Calculated properties

Mo substituting for Hf (site 1 of 2) in Hf2CSe in R3m (1 in 14) was studied in DFT (PBEsol), where its ΔE_sub equals 2.72 eV.
Within WC, the Cd2SeTe2Zn(010) surface in Cmc21 (11.4 Å slab) is found to have an E_vac − E_CBM of 4.07 eV.
Within DFT (r2SCAN), Hf3AlN in Cmcm is found to have a unit-cell parameter a of 3.307 Å, a cell length b of 11.35 Å and a unit-cell edge length c of 8.851 Å.
Within HISS, Ga substituting for In in Lu2Ni2In in P4/mbm (1 in 6) is found to have a DOS within ~0.4 eV of EF of 0.393 states/eV per atom.